Simulation summary

Au₄Ca₂GaGe₃ in P4̄m2 / r2SCAN / atomic volume: 20.4 Å³ per atom
CsNa2As in Fm-3m / r²SCAN0 / atomic volume: 28.1 Å³ per atom
AlCdSbTe in R3m / LDA / atomic volume: 30.5 Å³ per atom
Co₃Fe₂Ni₂ in Imm2, at 15 GPa / PBEsol / atomic volume: 9.8 Å³ per atom
Cs₂F₅NbORb in I4mm / LDA / atomic volume: 19.1 Å³ per atom
LaO₆Rh₂ in P3̄1m, -1.2% biaxial strain in the (10-10) plane / r2SCAN / atomic volume: 13.2 Å³ per atom
GaTi₅ in Cmmm / r2SCAN / atomic volume: 16.6 Å³ per atom
Hf₂PPd in Cmcm / SevenNet-l3i5 (machine-learned potential) / atomic volume: 18.4 Å³ per atom